Calculated properties

At the PBEsol ΔSCF on r²SCAN+rVV10 geometries level, a surface O atom (bonded to 2 Hf, and to Ga of the adsorbate; 1.7 Å below the adsorbate-free surface's top heavy atom) beside intact adsorbed GaCl3 on amorphous HfO$_{2}$ surface at a coverage of 6.7 OH per nm² (adsorbed at an areal density of 0.84/nm²) (remark: its lab check passed, but had no case like this; one small patch, and a learned potential made the glass; a bond of the surface opens) shows an O 1s binding energy (referenced to the vacuum level of the adsorbate-free surface, calibrated to one measured line) of 535.28 eV and an O 1s relative binding energy (substrate line set to zero) of 0.77 eV.
According to r²SCAN ΔSCF on r²SCAN+rVV10 geometries, a surface O atom (bonded to 3 Zn; 2.7 Å below the adsorbate-free surface's top heavy atom) beside intact adsorbed SiMe2(NMe2)2 on fluorinated wurtzite-phase ZnO(10$\bar{1}$0) carrying 11.9 F/nm² (adsorbed at an areal density of 0.75/nm²) (remark: its lab check passed, but had no case like this; the surface is metastable, as it has a lower form; a bond of the surface opens) has an O 1s binding energy (referenced to the vacuum level of the adsorbate-free surface, calibrated to one measured line) of 536.52 eV, an O 1s relative binding energy (substrate line set to zero) of -0.65 eV, an initial-state contribution to the substrate-referenced oxygen 1s binding-energy shift of -0.86 eV and an O 1s core-level shift from the substrate line (final-state part only) of 0.21 eV.
At the PBEsol ΔSCF on r²SCAN+rVV10 geometries level, a surface O atom (bonded to In, and to W of the adsorbate; 0.6 Å above the adsorbate-free surface's top heavy atom) beside the adsorbed product of the step O-H* + WF6 → O-WF5* + HF on hydroxyl-terminated bixbyite In$_{2}$O$_{3}$(111) with 3.4 bridging OH groups per square nanometer (adsorbed at an areal density of 0.56/nm²) (remark: its lab check passed, but had no case like this; the product may have lower forms; less sure, as electrons probably drifted into a level that the hole pulls down) shows an O 1s binding energy (referenced to the vacuum level of the adsorbate-free surface, calibrated to one measured line) of 536.26 eV and an O 1s relative binding energy (substrate line set to zero) of 2.20 eV.
According to r²SCAN ΔSCF on r²SCAN+rVV10 geometries, an O atom (in C2HF3O2; bonded to C, and to Si of the surface) of reacted CF3COOH (turned into C3H4F3O2 (with CH3 from the slab, on Si)) on amorphous SiO$_{2}$ terminated with 2.1 OSiMe3 and 2.1 OH per nm² (adsorbed at an areal density of 0.69/nm²) (remark: its lab check passed, but had no case like this; one small patch, and a learned potential made the glass; the surface is metastable, as it has a lower form; other products may be lower) has an O 1s binding energy (referenced to the vacuum level of the adsorbate-free surface, calibrated to one measured line) of 537.09 eV, an O 1s relative binding energy (substrate line set to zero) of -0.49 eV, an initial-state contribution to the substrate-referenced oxygen 1s binding-energy shift of -0.58 eV and an O 1s core-level shift from the substrate line (final-state part only) of 0.09 eV.
At the HSE06 ΔSCF on r²SCAN+rVV10 geometries level, an O atom (bonded to C, and to Al of the surface) of intact adsorbed acetylacetone (enol) on OH-terminated α-Al$_{2}$O$_{3}$(0001) with terminal and bridging OH densities of 5.1 and 5.1 nm⁻², respectively (adsorbed at an areal density of 0.73/nm²) (remark: a bond of the surface opens) shows an O 1s binding energy (referenced to the vacuum level of the adsorbate-free surface, calibrated to one measured line) of 538.48 eV and an O 1s relative binding energy (substrate line set to zero) of 1.99 eV.
At the PBEsol ΔSCF on r²SCAN+rVV10 geometries level, an O atom (in C4H11O3P; bonded to P, and to Si of the surface) of reacted BuPO3H2 (bonded to the surface, from which Cl came loose) on dimerized Si(100) (2×1) with a monolayer of Cl, one on each dimer atom (adsorbed at an areal density of 0.42/nm²) (remark: its lab check passed, but had no case like this; other products may be lower) shows an O 1s binding energy (referenced to the vacuum level of the adsorbate-free surface, calibrated to one measured line) of 538.45 eV.
At the PBEsol ΔSCF on r²SCAN+rVV10 geometries level, a surface O atom (bonded to H and 2 La; accepting an H bond from N; 0.1 Å above the adsorbate-free surface's top heavy atom) beside intact adsorbed aniline on hydroxylated hexagonal La2O3(0001), with 10.0 OH per nm² (coverage 0.83 per nm²) (remark: its lab check passed, but had no case like this; one of several forms of this termination; the surface is metastable, as it has a lower form; a bond of the surface opens; a little less sure, as it converged slowly) shows an O 1s binding energy (referenced to the vacuum level of the adsorbate-free surface, calibrated to one measured line) of 534.57 eV.
At the PBEsol ΔSCF on r²SCAN+rVV10 geometries level, a surface O atom (bonded to Zr, and to Ti of the adsorbate; accepting an H bond from O; 0.4 Å above the adsorbate-free surface's top heavy atom) beside the adsorbed product of the step O-H* + Ti(NMe2)4 → O-Ti(NMe2)3* + HNMe2 on ZrO$_{2}$($\bar{1}$11) (monoclinic, hydroxylated, bridging OH at 4.5 nm⁻²) (adsorbed at an areal density of 0.75/nm²) (remark: its lab check passed, but had no case like this; the product may have lower forms) shows an O 1s binding energy (referenced to the vacuum level of the adsorbate-free surface, calibrated to one measured line) of 534.70 eV and an O 1s relative binding energy (substrate line set to zero) of -0.13 eV.
At the HSE06 ΔSCF on r²SCAN+rVV10 geometries level, an O atom (bonded to C) of intact adsorbed CO on F/AlN(0001) at θ = 0.75 F per surface Al (adsorbed at an areal density of 1.00/nm²) (remark: its lab check passed, but had no case like this; the slab has an unscreened polarization field; the slab's own field lowers the top's lines by roughly 0.55 eV against the substrate's; a bond of the surface opens; less sure, as electrons probably drifted into a level that the hole pulls down) shows an O 1s binding energy (referenced to the vacuum level of the adsorbate-free surface, calibrated to one measured line) of 541.91 eV.
At the HSE06 ΔSCF on r²SCAN+rVV10 geometries level, a surface O atom (bonded to 2 Ti, and to Si of the adsorbate; 0.7 Å below the adsorbate-free surface's top heavy atom) beside intact adsorbed Si(nPr)Cl3 on hydroxylated anatase TiO$_{2}$(001) surface (4.7 terminal OH/nm²) (adsorbed at an areal density of 0.78/nm²) (remark: its lab check passed, but had no case like this; the real surface's full reconstruction is left out) shows an O 1s binding energy (referenced to the vacuum level of the adsorbate-free surface, calibrated to one measured line) of 536.81 eV and an O 1s relative binding energy (substrate line set to zero) of 1.05 eV.
At the HSE06 ΔSCF on r²SCAN+rVV10 geometries level, a surface O atom (bonded to Ge, and to Mg of the adsorbate; level with the adsorbate-free surface's top heavy atom) beside the adsorbed product of the step O-H* + MgCp2 → O-Mg(C5H5)* + CpH on Ge(100)-(2×1) with every dimer capped by one OH and one H, the OH groups aligned on one side of the row (adsorbed at an areal density of 0.78/nm²) (remark: its lab check passed, but had no case like this; the product may have lower forms) shows an O 1s binding energy (referenced to the vacuum level of the adsorbate-free surface, calibrated to one measured line) of 533.71 eV.
At the LAK ΔSCF on r²SCAN geometries level, an O atom (bonded to 2 Zr at 1.96 to 2.11 Å with an angle of 120°; 1.4 Å from the defect's centre; 4.3 Å into the amorphous ZrO2 from the electrode's outer plane) at an O vacancy (4.1 Å into the amorphous ZrO2 from the electrode's outer plane) in a stack of amorphous ZrO2 between TiN(001) electrodes with 5.2 more O per nm² (remark: atoms' shifts narrowly missed their lab check; one small model of the interface; includes a wider rearrangement of the stack; atoms move off their sites; a lower structure may be missing; the oxide's binding energies are probably too high) shows an O 1s CEBE (zero at E$_{F}$, scale calibrated to one measured line) of 530.27 eV.